When an O atom (bonded to 2 Ga and 1 Zn; to 1 In and 2 Ga without the defect; 2.06 Å from the defect) at an O vacancy (charge +2; the missing O was bonded to 1 Ga and 3 Zn; nearest metals Zn at 2.1 Å, Zn at 2.1 Å, Ga at 2.1 Å, Zn at 2.3 Å and Ga at 3.1 Å) in amorphous InGaZnO₄ (a-InGaZnO₄) is calculated with DFT (r2SCAN) (remark: such values missed their lab check; a learned potential made the glass), the ¹⁷O NMR quadrupolar coupling parameter C_Q is 4.63 MHz and the quadrupole asymmetry parameter η is 0.49.